{"compound": "scheelite-type YAsO4", "space_group": "I41/a", "system": "(001) surface, 11.1 Å film", "method": "HSE06@PBE", "EA [eV]": 2.9}